Task: estimate the DFT-PBEsol result for MoAu5 (Cmmm) (remark: not the ground state).
Answer: enthalpy of formation 0.2 eV/atom

Q: What does DFT-r2SCAN give for HgAt2 (I-42d)?
A: The enthalpy of formation is -0.5 eV/atom.

Task: estimate the MS0 result for Mg2Fe3Ge (R-3m) (remark: doubtful: it includes the strain energy of another functional's geometry).
Answer: enthalpy of formation -0.1 eV/atom

Q: What does MS1 give for In2AlPAs2 (P3m1)?
A: The enthalpy of formation is -0.4 eV/atom.

Q: What does MACE-MPA-0 (machine-learned potential) give for Ce2AgAuSn2 (P3m1)?
A: The enthalpy of formation is -0.6 eV/atom.

Q: What does DFT-r2SCAN give for Hf3TaCu4 (P4/mmm)?
A: The enthalpy of formation is 0.0 eV/atom.

Task: estimate the DFT-PBEsol result for RhNiAl (Fmmm).
Answer: enthalpy of formation -0.2 eV/atom

Task: estimate the DFT-HSE06 result for Ca4CdPb2 (R-3m).
Answer: enthalpy of formation -0.6 eV/atom

Q: What does DFT-r2SCAN give for BaLiSi (P6_3/mmc) (remark: doubtful: it relaxed to a cell whose proportions differ from the given one's by over 8%)?
A: The enthalpy of formation is -0.2 eV/atom.

Q: What does PET-OMat-S (machine-learned potential) give for NiAgSn6 (P3)?
A: The enthalpy of formation is 0.0 eV/atom.

Q: What does DFT-PBEsol give for LaZnAl2Ga (I4mm)?
A: The enthalpy of formation is -0.5 eV/atom.

Q: What does MACE-MPA-0 (machine-learned potential) give for Hf2TaVSi4 (Pmm2)?
A: The enthalpy of formation is -0.3 eV/atom.

Task: estimate the DFT-HSE06 result for Sr2NCl (Fd-3m).
Answer: enthalpy of formation -1.4 eV/atom

Task: estimate the PET-OMAD-S+D3(BJ) (machine-learned potential) result for HfSnPt2S8 (C2/c).
Answer: enthalpy of formation -0.8 eV/atom

Q: What does MACE-MPA-0 (machine-learned potential) give for Ba2SrGaO (P4/mmm)?
A: The enthalpy of formation is -1.2 eV/atom.

Q: What does PET-OMat-S (machine-learned potential) give for Zn3Ge (P6_3/mmc)?
A: The enthalpy of formation is 0.1 eV/atom.

Q: What does OFR2 give for V5Co (Cmmm) (remark: doubtful: it includes the strain energy of another functional's geometry)?
A: The enthalpy of formation is -0.1 eV/atom.

Experimentally, MnTe2 (cubic, Pa-3) has a formation enthalpy of -123.4 kJ/mol (298 K).
Q: What does BEEF-vdW give for MnTe2 (C2/m) (remark: doubtful: it includes the strain energy of another functional's geometry)?
A: The enthalpy of formation is -0.2 eV/atom.

Q: What does r2SCAN+D3(BJ) give for Sb2STe2 (Cm)?
A: The enthalpy of formation is -0.1 eV/atom.

Q: What does DFT-PBEsol give for Ag2NiPbO4 (P2/m) (remark: not the ground state)?
A: The enthalpy of formation is -0.6 eV/atom.

Task: estimate the PET-MAD-S 1.6 (machine-learned potential) result for BaSrAg2Te2F2 (P4mm).
Answer: enthalpy of formation -2.2 eV/atom

Task: estimate the DFT-r2SCAN result for orthorhombic BiNiO3 (Pnma) (remark: doubtful: a missing or small moment may come from starting with too little spin, or none).
Answer: enthalpy of formation -1.1 eV/atom

Task: estimate the optB88-vdW result for LaCuO3 (Ama2).
Answer: enthalpy of formation -2.3 eV/atom

Task: estimate the DFT-r2SCAN result for NiIn2O4 (Fd-3m) (ferromagnetic order).
Answer: enthalpy of formation -1.5 eV/atom

Q: What does r2SCAN-L give for TiMo4Cu (F-43m)?
A: The enthalpy of formation is 0.4 eV/atom.

Q: What does DFT-PBEsol give for RhNi3Ag2 (Amm2)?
A: The enthalpy of formation is 0.3 eV/atom.

Q: What does DFT-HSE06 give for NaLaTl2I6 (R3)?
A: The enthalpy of formation is -1.3 eV/atom.

Q: What does DFT-r2SCAN give for Pb2Sn2HgS5 (Cm) (Cm order with 38% unlike pairs)?
A: The enthalpy of formation is -0.5 eV/atom.

Task: estimate the DFT-PBEsol result for B4N3Sb (Amm2).
Answer: enthalpy of formation -0.2 eV/atom

Task: estimate the MACE-MPA-0 (machine-learned potential) result for Ba3SrAu2O (P1).
Answer: enthalpy of formation -1.1 eV/atom

Q: What does DFT-PBEsol give for Y3Pt2Ni3 (P-62m)?
A: The enthalpy of formation is -0.7 eV/atom.

Task: estimate the DFT-HSE06 result for Re3Pd5 (Cmmm) (remark: doubtful: it includes the strain energy of another functional's geometry).
Answer: enthalpy of formation 0.2 eV/atom